Computed values

| Compound | Space group | System | Method | Remark | Energy of defect formation with the Fermi level at the gap centre [eV] |
|---|---|---|---|---|---|
| KBePO4 | Pna21 | K vacancy, in the growth that favours it most | r2SCAN with HSE06 band edges | further charges may be stable | -0.68 |
| MgCN2 | P63/mmc | interstitial H, in the growth that favours it most | r2SCAN with HSE06 band edges | - | 2.55 |